DFT results

[r²SCAN] Y3InO6 (P1): formation energy = -3.34 eV per atom
[HSE] antifluorite Mg2Ge (Fm-3m, #225): computed least direct gap = 1.75 eV [lab value: smallest direct gap = 1.64 eV]
[r²SCAN] Ho2AuZn16 (R3m), (0001) surface (remark: on the HoZn3 side of (0001), next to Ho and Zn): energy of CH4's fragments side by side in r2SCAN = -0.04 eV
[a fit to the RPA's screening (on r²SCAN's bands)] Al2Se3 (Cc): inverse range of the screening = 1.18 Å⁻¹
[r²SCAN+rVV10] HfNiAl (P-62m): formation energy = -0.67 eV per atom
[r²SCAN] LaRhO3 (lanthanum rhodium oxide) (Pnma, #62): bulk modulus = 191 GPa
[r²SCAN] Ba5Ga6O14 (barium gallium oxide) (Cmc2_1, #36): depth of the self-trapped hole's level = 1.86 eV, hole self-trapping energy = 0.81 eV, depth of the level of a hole self-trapped on O = 1.86 eV
[r²SCAN] ZnIn2GeP4 (I-42m, #121): formation energy = -0.30 eV per atom